Simulation summary

SnInRh<sub>2</sub> (100) in I4/mmm, d<sub>slab</sub> = 8.7 Å by r2SCAN meta-GGA → mean distance to the closest neighbouring atom 2.718 angstrom, film thickness (nucleus to nucleus) 6.965 angstrom, shortest nearest-neighbor distance 2.651 angstrom
Ge<sub>2</sub>BiSb<sub>3</sub>Te<sub>8</sub> in Pm, isolated sheet, 2-layer slab by r²SCAN+rVV10 → mean distance to the closest neighbouring atom 2.954 angstrom, geometric thickness (center to center of the outermost atoms) 25.34 angstrom, mean interlayer d-spacing 14.22 angstrom
NiRhMg<sub>4</sub> (110) in P4/mmm, d<sub>slab</sub> = 8.8 Å by r2SCAN meta-GGA → mean distance to the closest neighbouring atom 2.581 angstrom, film thickness (nucleus to nucleus) 6.762 angstrom, shortest nearest-neighbor distance 2.467 angstrom
ordered GeS<sub>0.4</sub>Se<sub>0.2</sub>Te<sub>0.4</sub> (010) in Cm, d<sub>slab</sub> = 7.9 Å by DFT (PBEsol) → mean distance to the closest neighbouring atom 2.523 angstrom, film thickness (nucleus to nucleus) 7.558 angstrom, shortest nearest-neighbor distance 2.361 angstrom
Pd5Sn in Cmme, (110) surface, 6.8 Å film by r2SCAN meta-GGA → mean distance to the closest neighbouring atom 2.755 angstrom, film thickness (nucleus to nucleus) 4.544 angstrom, shortest nearest-neighbor distance 2.730 angstrom
ordered Na<sub>0.5</sub>Li<sub>0.5</sub>O (11-20) in P6<sub>3</sub>/mmc, d<sub>slab</sub> = 8.2 Å by HSE06 hybrid DFT → mean distance to the closest neighbouring atom 1.796 angstrom, film thickness (nucleus to nucleus) 6.695 angstrom, shortest nearest-neighbor distance 1.487 angstrom
Sn<sub>2</sub>Co<sub>2</sub>Ca (101) in I4/mmm, d<sub>slab</sub> = 7.8 Å by r2SCAN meta-GGA → mean distance to the closest neighbouring atom 2.502 angstrom, film thickness (nucleus to nucleus) 7.210 angstrom, shortest nearest-neighbor distance 2.388 angstrom
Au4Ag in C2/m, (110) surface, 3.4 Å film by r2SCAN meta-GGA → mean distance to the closest neighbouring atom 2.703 angstrom, film thickness (nucleus to nucleus) 2.580 angstrom, shortest nearest-neighbor distance 2.694 angstrom
Fe7GaAl4 in P-3m1, (10-10) surface, 10.5 Å film by DFT (PBEsol) → mean distance to the closest neighbouring atom 2.408 angstrom, film thickness (nucleus to nucleus) 9.225 angstrom, shortest nearest-neighbor distance 2.339 angstrom
In<sub>3</sub>CuIr<sub>2</sub>Mg<sub>3</sub> (10-10) in P-62m, d<sub>slab</sub> = 19.8 Å by r2SCAN meta-GGA → mean distance to the closest neighbouring atom 2.716 angstrom, film thickness (nucleus to nucleus) 18.39 angstrom, shortest nearest-neighbor distance 2.652 angstrom
TiZrN (010) in Pmmn, d<sub>slab</sub> = 10.3 Å by r2SCAN meta-GGA → mean distance to the closest neighbouring atom 2.108 angstrom, film thickness (nucleus to nucleus) 8.432 angstrom, shortest nearest-neighbor distance 1.984 angstrom
Sc2ZnGa in Fm-3m, (110) surface, 9.3 Å film by r2SCAN meta-GGA → mean distance to the closest neighbouring atom 2.883 angstrom, film thickness (nucleus to nucleus) 7.228 angstrom, shortest nearest-neighbor distance 2.878 angstrom
lanthanum ferrite (11-20) in R-3c, d<sub>slab</sub> = 8.2 Å by DFT (PBEsol) → mean distance to the closest neighbouring atom 1.980 angstrom, film thickness (nucleus to nucleus) 7.378 angstrom, shortest nearest-neighbor distance 1.843 angstrom
Ni<sub>4</sub>Pd<sub>4</sub>Rh (110) in I4/mmm, d<sub>slab</sub> = 11.2 Å by DFT (PBEsol) → mean distance to the closest neighbouring atom 2.530 angstrom, film thickness (nucleus to nucleus) 9.285 angstrom, shortest nearest-neighbor distance 2.455 angstrom
Tl2HgSe2 in Pbam, (010) surface, 5.7 Å film by r2SCAN meta-GGA → mean distance to the closest neighbouring atom 2.639 angstrom, film thickness (nucleus to nucleus) 4.391 angstrom, shortest nearest-neighbor distance 2.445 angstrom
Cu<sub>4</sub>NaS<sub>4</sub> (11-20) in P-3m1, d<sub>slab</sub> = 5.6 Å by r2SCAN meta-GGA → mean distance to the closest neighbouring atom 2.231 angstrom, film thickness (nucleus to nucleus) 4.343 angstrom, shortest nearest-neighbor distance 2.036 angstrom